Computed values

formula & symmetry & theory & bulk modulus B [GPa] \\
\hline
MgPt3Sn5 & Imm2 & r2SCAN & 105 \\
Be4 Hg1 Te5 & I-4m2 & r2SCAN & 55 \\
Al7 I5 Te8 & P1 & r2SCAN+rVV10 & 21 \\
ordered Hg₀.₂₅Zn₃.₇₅Ga₀.₅Al₀.₅S₄Cl₃ & P-4 & r2SCAN+rVV10 & 32 \\
Co2TeO6 & P321 & r2SCAN+U & 185 \\
Ba7Ir2O13 & P-1 & r2SCAN & 78 \\
Mg3HgTe4 & P-43m & r2SCAN+rVV10 & 40 \\
Hf2N2Te & P-3m1 & r2SCAN+rVV10 & 155 \\